Simulation summary

Q: What does DFT-PBEsol give for Sb replacing Cu (site 1 of 2) in orthorhombic SrCu3O4 (space group No. 65) (1 in 12) (remark: doubtful)?
A: The substitution energy is -0.52 eV.

Task: estimate the r2SCAN+rVV10 result for the neutral I vacancy (site 1 of 2) in rhombohedral NaIn2BiI6 (space group No. 146) (30-atom cell, from the pure elements) (remark: doubtful: it includes the strain energy of another functional's geometry).
Answer: formation energy 2.35 eV

Q: What does DFT-PBEsol give for a (110)-oriented tetragonal TiFe2In surface (space group No. 123) (4.2 Å film) (remark: doubtful)?
A: The density of states within about 0.2 eV of the Fermi level is 0.920 states/eV per atom, the spin polarisation near the Fermi level is -23.58 % and the largest spin moment on one atom is 1.824 μB.

Q: What does hybrid DFT (HSE06) give for the neutral Rh vacancy in cubic RhCoAl2 (space group No. 225) (32-atom cell)?
A: The density of states within about 0.4 eV of the Fermi level is 0.199 states/eV per atom.

Q: What does DFT-PBEsol give for a (001)-oriented tetragonal CrCu8 surface (space group No. 139) (3.6 Å film) (remark: doubtful)?
A: The spin polarisation near the Fermi level is -34.77 %.

Q: What does hybrid DFT (HSE06) give for Zn substituting for In in Sc2InN3 (space group Pmmm) (1 in 4) (remark: doubtful: it includes the strain energy of another functional's geometry)?
A: The substitution energy is 1.32 eV.

Task: estimate the hybrid DFT (HSE06) result for tetragonal Y2MnAsO8 (space group No. 119).
Answer: lattice constant a 7.086 Å, lattice constant c 6.236 Å, density 4.621 g/cm³, mean distance to the nearest neighbour 1.784 Å and shortest distance between two atoms 1.673 Å

Q: What does DFT-PBEsol give for Cd replacing Zn in tetragonal Y3Zn (space group No. 123) (1 in 8)?
A: The density of states within about 0.4 eV of the Fermi level is 1.250 states/eV per atom.